HSE predicts that MnCa₂SbO₆ (space group P1̄) has a sizes of the largest moments within atomic spheres (Mn) of 3.34 μB. HSE predicts that Ti₄CeLaNa₂O₁₂ (space group C2) has a sizes of the largest moments within atomic spheres (Ce) of 0.92 μB. HSE predicts that Sc₂N (space group R3̄m) has a sizes of the largest moments within atomic spheres (Sc) of 0.23 μB. HSE predicts that CaAc2CoO6 (space group P21/c) has a sizes of the largest moments within atomic spheres (Co) of 1.02 μB. HSE gives VK₂Te₃O₁₂ (space group R3̄m) a sizes of the largest moments within atomic spheres (V) of 0.78 μB. HSE gives PdFeSbO₆ (space group P3̄1c) a sizes of the largest moments within atomic spheres (Fe) of 4.11 μB. HSE predicts that UBe₂Ba₂O₆ (space group R3̄m) has a sizes of the largest moments within atomic spheres (U) of 1.67 μB. HSE predicts that FeCoCuF₆ (space group P4₂nm) has a sizes of the largest moments within atomic spheres (Fe) of 3.46 μB, a sizes of the largest moments within atomic spheres (Co) of 2.62 μB and a sizes of the largest moments within atomic spheres (Cu) of 0.82 μB.